Calculated properties

crystal  symmetry  method  bulk modulus [GPa]
Ba2YAsO6  Fm-3m  PET-OMat-S (machine-learned potential)  136
Cd6BeS7  R3m  DFT-r2SCAN  62
Ag2As4Ba3Cd2  P-3m1, No. 164  DFT-HSE06  49
GeIrLiZr  F-43m, No. 216  DFT-HSE06  166
BaGa2GeZn  I-4m2, No. 119  DFT-PBEsol  56
Ca2PdAl3  R-3m  DFT-PBEsol  72
YInSSe  R3m  DFT-r2SCAN  30
AlCaNi3Zn  P2/m, No. 10  DFT-HSE06  104
MnPbAl2  I4/mmm  DFT-HSE06  52
BaLa2Te5Zn  I4/mcm, No. 140  PET-MAD-S 1.6 (machine-learned potential)  40
Br4Cl2Cs2Ti  I4/mmm, No. 139  PET-OMat-S (machine-learned potential)  8
AsKNaRb  P6_3mc, No. 186  DFT (LDA)  20
GaInSSe2  Cc, No. 9  HSE12s  26
Cd2SSeTe2Zn2  Pm, No. 6  Stillinger-Weber (force field)  62
C2NbSi2Zr3  P3m1, No. 156  DFT-PBEsol  176
Hf3SSe9Ti2  P3m1, No. 156  rVV10  36